{"compound": "rhombohedral Bi2Te3", "system": "Nb substitutional on Bi (NbBi)", "method": "r2SCAN+rVV10", "closest niobium–tellurium distance, charge state -1 [Å]": 2.88, "off-center distance of the Nb dopant, charge state -1 [Å]": 0.16}